DFT results

bare (111)-oriented Cu, band of the umbrella of CH3 bonded to N (mixed with the antisymmetric deformation of CH3 bonded to Si; 2 modes per cell) at the reacting site after the step SiMe3(NMe2) → SiMe3* + NMe2*, cell covering 0.9 square nanometres by PBEsol (remark: not checked against measurements; the product may have lower forms) → infrared intensity per cell for polarization perpendicular to the surface 0.2 km/mol
amorphous InGaZnO4 surface model (OH coverage = 6.9 nm⁻²), band of the symmetric N-C stretch of CH3 bonded to N (one mode per cell) at the reacting site before the step O-H* + O-SiMe2(NMe2)* → (O)2SiMe2* + HNMe2 (earlier: SiMe2(NMe2)2 binds at O-H and loses NMe2 as HNMe2), cell covering 1.2 square nanometres by rev-vdW-DF2 (remark: not checked against measurements; one small patch, and a learned potential made the glass) → infrared intensity per cell for polarization perpendicular to the surface 14 km/mol